First-principles data

Crystal  Space group  Case  Functional  Remark  Result
SrRuOsO6  P312  N substituting for O, 16.7% N  OFR2  -  net spin magnetic moment per cell 1 μ_B; highest spin magnetic moment among all atomic sites 1.039 μ_B
Ba2ZnIn (110) surface  Fm-3m  film thickness 11.6 Å  r²SCAN  -  theoretical energy band gap 0.0 eV
Pd6Ag2B (111) surface  Fm-3m  film thickness 4.6 Å  r2SCAN+SOC  doubtful  electronic density of states near the Fermi level (within about 0.2 eV) 0.475 states/eV per atom
SrAl5Ga  P4mm  -  r²SCAN  -  electronic density of states near the Fermi level (within about 0.4 eV) 0.281 states/eV per atom
NaLiTiTeO6  R3  -  GGA-PBEsol  -  enthalpy of formation -2.0 eV atom⁻¹
CrMn2Ga  P4/mmm  -  PBEsol+DMFT  -  largest screened d-shell local moment in the paramagnetic phase 3.376 μ_B; maximum instantaneous local moment of a d shell 3.708 μ_B
Au6CuIn2  P42/mnm  -  HISS  -  theoretical energy band gap 0.0 eV
TaGe2  P3212  Ni substituting for Ge, 1 in 18  r²SCAN  -  lattice parameter along the a axis 4.937 Å; lattice parameter c 6.769 Å; avg. dopant–NN distance (10 neighbors) 2.702 Å; atomic volume change ΔΩ/Ω_0 -0.908 %